First-principles data

low-density amorphous InGaZnO<sub>4</sub> (5.24 g/cm³), O atom (bonded to 3 In and 1 Zn; 3.84 Å from the defect) at an O vacancy (charge 0; the missing O was bonded to 1 In, 1 Ga and 1 Zn; nearest metals Zn at 1.7 Å, In at 1.7 Å, Ga at 2.8 Å, In at 3.1 Å and Ga at 3.3 Å)
functional: DFT (r2SCAN)
remark: not checked against measurements; a learned potential made the glass; with the core hole its sign may differ
ΔE<sub>B</sub>(O 1s, initial state) with respect to the pristine-film O average: -0.19 eV
O 1s binding energy shift without final-state effects, relative to the same atom in the absence of the defect: -0.18 eV